Simulation summary

Calculations on orthorhombic Ni₂Si (Pnma, orthorhombic) (structure type Co₂Si, lattice parameters b < a < c, [100] tensile test under uniaxial stress conditions) with r2SCAN yield a d(Ni–Si) of the most stretched bond at tensile strain ε = 0% of 2.691 Å, a d(Ni–Si) of the most stretched bond at tensile strain ε = 1% of 2.736 Å, a d(Ni–Si) of the most stretched bond at tensile strain ε = 2.5% of 2.810 Å, a d(Ni–Si) of the most stretched bond at tensile strain ε = 3.8% of 2.878 Å, a d(Ni–Si) of the most stretched bond at tensile strain ε = 4.4% of 2.910 Å and a d(Ni–Si) of the most stretched bond at tensile strain ε = 5% of 2.944 Å.